First-principles data

Within r2SCAN+rVV10 with HSE06 band edges, interstitial As in MgZnSe2 in P-4m2 (an ordered alloy, in the growth that favours it most, with chemical potentials relative to the elements of 0 eV for As) (remark: a lower state may be missing; an unsure finite-size correction; not checked against measurements) is found to have a formation energy in the +4 charge state with the Fermi level at the valence band maximum of 1.04 eV.
Within DD-r2SCAN, As on Se's site in zinc-blende ZnSe in F-43m (in its lowest form at each charge) (remark: not checked against measurements) is found to have a lowest eigenvalue of the elastic dipole tensor in charge state 0 (positive for lattice expansion) of -2.0 eV, an intermediate eigenvalue of the elastic dipole tensor in charge state 0 (positive for lattice expansion) of 2.2 eV and a largest eigenvalue of the defect force-dipole tensor at charge 0 (positive when the defect expands the lattice) of 2.2 eV.
an As vacancy near the interface of pseudomorphic Al0.25Ga0.75As on GaAs(001) (2.1 Å into the Al0.25Ga0.75As from interface 1, at a site bonded to 1 Al + 3 Ga) was studied in TASK (remark: one site in one model; not converged with the cell's size; the same calculation in HSE06 missed its lab check), where its effective Hubbard correlation energy U of the defect at charge 0 equals -0.03 eV, its effective Hubbard correlation energy U of the defect at charge -1 equals 0.54 eV and its effective Hubbard correlation energy U of the defect at charge -2 equals -0.04 eV.
WOCl₃* on Si-terminated tetragonal WSi₂(112) with O* preadsorbed at 12.1 nm⁻² (simulation cell of 1.24 nm² in the surface plane) was studied in rev-vdW-DF2 (remark: this method missed its lab check on clean surfaces; the surface itself rearranges; the layer rearranges into a higher form than its reference, and a lower one may exist; an adsorbed state may be short-lived; may include a further rebuilding of the surface), where its chemisorption or physisorption energy (negative if bound) equals -0.59 eV and its change in adsorption energy relative to the clean surface (positive = weaker binding) equals 2.49 eV.
Os_Al in 2H-aluminum nitride (charge -2, spin 3/2, about C3v symmetry, nucleus: N with 3 Al at 1.83 Å and 1 Os at 2.21 Å, 2.21 Å from the atom with the most spin, mean of 3 alike) was studied in r2SCAN on HSE06 geometries (remark: in a test radical the isotropic part was over 25% off the all-electron value), where its isotropic ¹⁴N hfcc equals 6.84 MHz and its ¹⁴N dipolar HFCC A_dip (A∥ = A_iso + 2A_dip) equals 0.76 MHz.
Within r2SCAN, the F_O defect in a-In-Zn-O (In/Zn = 5/1) (O site, d(In–O) = 2.04, 2.06, 2.08 Å in the defect-free cell, EF = E_CBM, chemical potentials from ½F₂ and ½O₂) (remark: a learned potential made the glass; not checked against measurements; one site in one model; it settled at another place or with other bonds) is found to have a defect formation energy, q = +1 of -2.18 eV.
Y on Hf's site next to interstitial H in monoclinic HfO2 in P21/c (charge +1, spin 1/2, about C1 symmetry, nucleus: Hf with 7 O at 2.04 to 2.23 Å, 2.14 Å from the atom with the most spin) was studied in PBEsol on HSE06 geometries, where its integrated spin magnetization in the atom's Voronoi volume equals -0.010 electrons.
The Ga_Zn-V_In complex in monoclinic IGZO (InGaZnO₄) in P2/m (cations ordered, In site, first shell of 6 O with mean distance 2.19 Å, m_tot = 1 μB at q = +1 and 2 μB at q = 0, metastable (not lowest-energy) state at q = +1) was studied in DD-r2SCAN (remark: may be a broken-symmetry spin state; one charge is never the lowest (negative U); the same atoms are lower as another defect; such values missed their lab check), where its vertical photoluminescence energy for electron capture at charge +1 equals 1.44 eV and its Franck-Condon photoionization energy for hole release from charge +1 equals 2.65 eV.
The etch step (*O)3SiF + H2O(g) → (*O)2SiF(OH) + *OH (H2O breaking the Si-O back bond; biaxially strained by -4%) on α-cristobalite SiO2(101) with 4.9 single silanols per nm² (1.50 nm² cell) was studied in r2SCAN+rVV10, where its highest occupied orbital energy of the initial slab on the absolute vacuum scale equals -8.29 eV, its energy of the lowest unoccupied state of the initial slab, referenced to vacuum equals -1.46 eV and its change in outward dipole moment per cell from the initial surface to the transition state equals 0.05 e Å.
Within transition-state theory with Eckart tunneling on r2SCAN-D4//ωB97X-D3(BJ), the gas-phase abstraction Hf(CH3O)4 + F → Hf(CH3O)3(HCHO) + HF (remark: not checked against measurements; in ωB97M-V at 300 °C it's limited by collisions, so only an upper bound; overstated, as the saddle lies below the reactants) is found to have a log₁₀ of the rate coefficient in cm³ molecule⁻¹ s⁻¹ at 100 °C in the high-pressure limit of -9.3, a log₁₀ of the rate coefficient in cm³ molecule⁻¹ s⁻¹ at 200 °C in the high-pressure limit of -9.2, a log₁₀ of the rate coefficient in cm³ molecule⁻¹ s⁻¹ at 300 °C in the high-pressure limit of -9.2 and a log₁₀ of the rate coefficient in cm³ molecule⁻¹ s⁻¹ at 400 °C in the high-pressure limit of -9.2.
Within HSE06, the Fe_Ga-V_Ga complex in wurtzite gallium nitride (N↑ − N↓ equivalent to 5 μB at q = -1 and 6 μB at q = -2) (remark: may be a broken-symmetry spin state; the spin is unsure; such values missed their lab check) is found to have a FWHM at 0 K of the luminescence from electron capture by a centre of charge -1 of 0.39 eV and a free-to-bound emission linewidth at 0 K (hole capture in charge state -2) of 0.37 eV.
Within RPBE on r2SCAN geometries, K on Ta's site in amorphous Ta40W35Si25 (mean over sites) (remark: not checked against measurements; a learned potential made the glass; only 1 site gave a value; sites were chosen for an easy hop of the host's atom) is found to have a binding energy to a neighboring Ta vacancy (positive = attractive) of 1.67 eV.
Within r2SCAN with half a core hole, an O atom (neighbours Ga at 1.91 Å (which has 4 O), Zn at 1.97 Å (4 O), Zn at 2.03 Å (4 O), Zn at 2.03 Å (4 O)) in amorphous Ga-Zn oxide (Ga:Zn = 1:5) (defect-free, quenched sample 1, 1 eV broadening, energy scale calibrated to ZnO's measured peak) (remark: such values missed their lab check; a learned potential made the glass) is found to have an O K-edge XANES onset energy at σ = 0.25 Mb of 532.57 eV, a center of gravity of the O K-edge absorption from 528 to 548 eV of 538.75 eV and an oxygen K-shell absorption peak energy Ep (only peak) of 537.8 eV.
The Si_Zr-Oᵢ complex in monoclinic zirconia (charge -2, at a 3-fold site of O, C1 symmetry, local vibrational mode: the highest of 3, mainly a stretch of O-Si) was studied in PBEsol at r2SCAN's lattice (remark: its lab check passed, but had no case like this), where its ω_harm (72-site cell, 1 k-point) equals 955 cm^-1.
Within rev-vdW-DF2, the dissociation of adsorbed N₂O into adsorbed NO and N on CH₂CHCHCH₂-precovered Mo(110) (1.8 CH₂CHCHCH₂ per nm²) (simulation cell of 1.12 nm² in the surface plane) (remark: this method missed its lab check on clean surfaces' barriers; the layer has a lower arrangement that the search missed; the layer rearranges into a higher form than its reference, and a lower one may exist; the clean surface's value is doubtful) is found to have a difference in gas-referenced transition-state energy between the covered and clean surfaces (covered − clean) of -0.03 eV.
The reaction O-H* + ZrCl4 → O-ZrCl3* + HCl (first ligand exchange) on OH-terminated anatase TiO₂(001) with 4.7 terminal OH groups per nm² (1.28 nm² slab cell) was studied in RPBE//r2SCAN+rVV10 (remark: not checked against measurements), where its E_ads of the unreacted molecule (negative = bound) equals 0.59 eV, its reaction energy from separated reactants to separated products equals 0.53 eV and its overall reaction energy at the best site found, separated reactants to separated products equals 0.05 eV.
Within harmonic transition-state theory on optB88-vdW//rev-vdW-DF2, the reaction Cu(P(CH3)3)(Cp)* → Cu(Cp)* + P(CH3)3* on Al-terminated θ-CuAl2(001) precovered with 6.0 C2H5 per nm² (simulation cell of 1.83 nm² in the surface plane) (remark: the same calculation in rev-vdW-DF2 missed its lab check on clean surfaces' barriers; the surface itself rearranges; the layer rearranges into a higher form than its reference, and a lower one may exist; the search may have missed a lower arrangement of the layer; getting through the layer probably has a higher barrier; may be too fast, as any rise to the separated fragments isn't counted) is found to have a log10 of the reactive sticking probability at 300 °C, assuming no blocking by the layer of -14.9.
Within r2SCAN+rVV10, the clean InP(110) surface with an adsorbed Au_6 cluster (adsorption only, no surface reaction) (remark: this method missed its lab check; rests on an intact structure that is metastable against reacting with the surface; the flat form isn't level) is found to have an energy difference between heaped or upright and flat-lying structures (former minus latter) of 0.27 eV.
a Ga vacancy near the interface of pseudomorphic Al0.25Ga0.75N on GaN(0001) (3.6 Å into the GaN from interface 1, the Ga face, (0001), of GaN against Al0.25Ga0.75N, at a site bonded to 4 N) was studied in r2SCAN (remark: one site in one model; the defect moves or rebonds away from this site; the same calculation in HSE06 missed its lab check), where its (+3/0) charge transition level above the VBM of GaN equals 0.13 eV.
hexagonal cobalt (Co) in P6₃/mmc ([101̄0] tensile deformation with full transverse and shear relaxation) was studied in PBEsol (remark: past the first instability in PBEsol), where its separation of the neighboring cobalt atoms pulled apart most under tensile loading to 12.5% strain equals 2.675 angstrom, its separation of the neighboring cobalt atoms pulled apart most under tensile loading to 15% strain equals 2.721 angstrom, its separation of the neighboring cobalt atoms pulled apart most under tensile loading to 17.5% strain equals 2.769 angstrom, its separation of the neighboring cobalt atoms pulled apart most under tensile loading to 20% strain equals 2.817 angstrom, its separation of the neighboring cobalt atoms pulled apart most under tensile loading to 22.5% strain equals 2.865 angstrom and its separation of the neighboring cobalt atoms pulled apart most under tensile loading to 25% strain equals 2.913 angstrom.
An O atom (bonded to 1 In and 2 Ga; 2.90 Å from the defect) at an O vacancy holding two H (charge +2; as one H on metal and a hydroxyl; the missing O was bonded to 1 In and 2 Ga; nearest metals Ga at 1.8 Å, Ga at 1.9 Å, In at 2.5 Å, Ga at 3.2 Å and Ga at 3.6 Å) in amorphous In-Ga-O with In:Ga = 1:5 was studied in LAK on r2SCAN geometries (remark: such values missed their lab check; a learned potential made the glass), where its nuclear quadrupole coupling constant C_Q of ¹⁷O equals 5.03 MHz.
Within PBEsol, interstitial Au diffusion in zircon-type hafnium silicate (path: the lowest for long-range travel along one line, charge +1) (remark: not checked against measurements) is found to have an E_mig of 0.20 eV, an activation volume for migration (positive when the barrier increases with pressure) of -0.4 Å^3, a slope of migration energy vs. tensile biaxial strain in the (001) plane of -9 meV/% and a strain coefficient of the migration energy under uniaxial tension along [100] of -4 meV/%.
Si on Ga's site next to Zn on Ga's site in beta-Ga2O3 in C2/m (charge 0, at a 4-fold site of Ga, C1 symmetry) was studied in PBEsol at r2SCAN's lattice, where its mean Si–O distance (defect Si to 4 O neighbours) equals 1.659 angstrom.
Within r2SCAN ΔSCF on HSE06 geometries, an N atom (bonded to 3 Si at 1.73 to 1.83 Å; 3.2 Å from the defect's centre; 0.3 Å into the amorphous SiO2 from the interface) at a Si dangling bond (backed by three Si) with N in place of the Si (charge 0; 1.8 Å into the Si from the interface) in a stack of nitrogen-containing SiO₂ on the (001) surface of silicon (remark: atoms' shifts narrowly missed their lab check; one small model of the interface) is found to have a N 1s BE (vs. Si VBM, calibrated to one measured peak) of 397.76 eV.